Calculated properties

VCr2SiC4 (P3m1, no. 156) / MACE-MPA-0 (machine-learned potential) / formation energy per atom 0.20 eV/atom
GaAl4P2As3 (I-4m2, no. 119), uniaxial strain ε = +1.5% along [110] / LDA / energy relative to the unstrained structure 1.280 meV/atom / axial stress under uniaxial loading (tensile positive) 1.300 GPa
CoIr3Sb4Te4 (R3, no. 146), +1.2% (0001) biaxial strain / r²SCAN / energy relative to the unstrained structure 4.757 meV/atom / average in-plane normal stress (+ tensile, − compressive) 2.819 GPa
HfRuCoGa (F-43m, no. 216) / AM05 / near-Fermi-level density of states (DOS, window half-width ≈ 0.2 eV) 0.133 states/eV per atom
VRu2Si (P4/mmm, no. 123) / GGA-PBEsol / elastic Debye temperature θD 537.9 K
Mg2ZrPt3 (P4/mmm, no. 123), with the lattice vectors of Mg2TaPt3 / r2SCAN+SOC / calculated bandgap energy 0.00 eV
LiMoOsIn (F-43m, no. 216) / mBEEF / near-Fermi-level density of states (DOS, window half-width ≈ 0.2 eV) 0.094 states/eV per atom
barium thioaluminate (BaAl2S4) (I422, no. 97) / LMBJ (remark: doubtful) / hole effective mass (harmonic mean over directions) 2.250 m_0
KAlSiO4 (I-4, no. 82), ε_biax = +3.6% in the (110) plane, all other strains zero / MACE-MPA-0 (machine-learned potential) / energy relative to the unstrained structure 15.90 meV/atom / average in-plane normal stress (+ tensile, − compressive) 4.203 GPa
LuYO3 (P21/m) / r2SCAN+D3(BJ) / static dielectric constant ε0 11.7
Ti2RuCu (P4/mmm) / HSE / near-Fermi-level density of states (DOS, window half-width ≈ 0.2 eV) 0.698 states/eV per atom / mean Fermi velocity ⟨vF⟩ 3.127 10⁵ m/s
Mg2Zn5STe6 (R3m, no. 160) / r2SCANh / calculated minimum direct band gap 1.506 eV